Calculated properties

With HSE06+BSE, we obtain for SrY2O4 [Fd-3m] (lattice fixed to that of SrIn2O4) a refractive index at λ = 589 nm from the Bethe–Salpeter equation of 1.948.